formula	method	remark	energy of mixing from Co4N and Zn4N in the Pm-3m structure [meV/atom]
antiperovskite Co₃NZn	RPA@PBEsol	doubtful: it includes the strain energy of another functional's geometry	-179.2